Simulation summary

tetragonal NbTiZrN3 (I4mm, #107) ((001) plane strained biaxially by +1%) was studied in DFT-PBE, where its strain normal to the (001) plane equals -0.475 %.

Within DFT-PBE, Li2SrNb2O7 (I4/mmm) (-1% biaxial strain in the (001) plane) is found to have a strain normal to the (001) plane of 1.334 %.

Within DFT-PBE, tetragonal Ti4LaSr2NaO12 (P-42m, #111) ((001) plane strained biaxially by -0.8%) is found to have a strain normal to the (001) plane of 0.577 %.

tetragonal Ga2FeTe4 (P-42m, #111) ((001) plane strained biaxially by +1%) was studied in DFT-PBEsol (remark: not the ground state), where its strain normal to the (001) plane equals -1.044 %.